| Compound | Symmetry | Theory | Result |
|---|---|---|---|
| CrCuO4 | Cmcm, orthorhombic | HLE17 | magnetic moment per atom 0.17 μB/atom |
| Tm2O2Se | P-3m1, trigonal | EV93 | density of electronic states g(E) within roughly 0.2 eV on either side of the Fermi level 1.323 states/eV per atom; spin polarization near the Fermi level -88.85 %; highest spin moment of any atom 1.742 Bohr magnetons |
| FeAu | P4/mmm | r²SCAN+SOC | magnetic moment per atom 1.55 μB/atom |
| In5RhLu | P4/mmm, tetragonal | PBEsol | ΔE_f -0.40 eV/atom |